Q: What does DFT-r2SCAN give for BaPdBi2 [Cmcm, No. 63]?
A: The formation energy from the elements is -0.76 eV/atom.

Task: estimate the RPA@r2SCAN result for Heusler ZrPd2In (remark: doubtful: it includes the strain energy of another functional's geometry).
Answer: formation energy from the elements -0.78 eV/atom

Q: What does DFT-PBEsol give for In4GaN5 [I-4, No. 82] (remark: doubtful: two programs disagree under PBEsol)?
A: The formation energy from the elements is -0.09 eV/atom.

Task: estimate the PET-OMAD-S (machine-learned potential) result for Ti3NbSi2 [Cmcm, No. 63].
Answer: formation energy from the elements -0.72 eV/atom

Q: What does RPA@r2SCAN give for Ti2TaC [P63/mmc] (remark: doubtful: it includes the strain energy of another functional's geometry)?
A: The formation energy from the elements is -0.41 eV/atom.

Q: What does DFT-PBEsol give for ScZr2In3 [Cmmm, No. 65]?
A: The formation energy from the elements is -0.42 eV/atom.

Task: estimate the MACE-MPA-0 (machine-learned potential) result for Y4Hf3Si3O18 [Cm, No. 8].
Answer: formation energy from the elements -3.32 eV/atom

Q: What does DFT-r2SCAN give for ScBi3Ti2O9 [C2/m, No. 12] (remark: doubtful: it includes the strain energy of another functional's geometry)?
A: The formation energy from the elements is -2.30 eV/atom.

Q: What does DFT-HSE06 give for Si7Ge2Sn5 [R3m, No. 160] (remark: doubtful: it includes the strain energy of another functional's geometry)?
A: The formation energy from the elements is 0.13 eV/atom.

Q: What does vdW-DF-cx give for NiPbH6 [R-3m] (remark: doubtful: it includes the strain energy of another functional's geometry)?
A: The formation energy from the elements is 0.15 eV/atom.

Q: What does DFT-r2SCAN give for Na2TaBr6 [Fm-3m, No. 225]?
A: The formation energy from the elements is -1.35 eV/atom.

Q: What does PET-OMAD-S (machine-learned potential) give for PbZnTe2 [I-42d]?
A: The formation energy from the elements is -0.21 eV/atom.

Q: What does LAK give for Mo5V3 [Cmmm] (remark: doubtful: it includes the strain energy of another functional's geometry)?
A: The formation energy from the elements is -0.10 eV/atom.

Task: estimate the DFT-r2SCAN result for LaYRu2CSi2 [Cm, No. 8].
Answer: formation energy from the elements -0.82 eV/atom

Q: What does MS0 give for Hg4S2SeTe [I-42m, No. 121]?
A: The formation energy from the elements is -0.18 eV/atom.

Q: What does DFT-PBEsol give for AgAuSn [F-43m, No. 216]?
A: The formation energy from the elements is -0.08 eV/atom.

Task: estimate the PET-OMAD-S (machine-learned potential) result for LiZnIn [C2/m, No. 12].
Answer: formation energy from the elements -0.18 eV/atom

Task: estimate the RPA@r2SCAN result for Li3GaH6 [C2/m].
Answer: formation energy from the elements -0.17 eV/atom

Q: What does optB88-vdW give for K2AuGaF6 [C2/m, No. 12] (remark: doubtful: it includes the strain energy of another functional's geometry)?
A: The formation energy from the elements is -2.45 eV/atom.

Q: What does DFT-PBEsol give for BAl4As4Sb [I-4m2, No. 119]?
A: The formation energy from the elements is -0.12 eV/atom.

Q: What does DFT-PBEsol give for AuAg2SnBi [P3m1, No. 156]?
A: The formation energy from the elements is 0.14 eV/atom.

Q: What does WC give for CuSbTe2 [Cmmm, No. 65]?
A: The formation energy from the elements is 0.12 eV/atom.

Task: estimate the DFT-PBEsol result for Cs2PtSb2 [Cmcm].
Answer: formation energy from the elements -0.48 eV/atom

Task: estimate the PET-MAD-S 1.6 (machine-learned potential) result for Y4BiTe3 [P2/c].
Answer: formation energy from the elements -1.44 eV/atom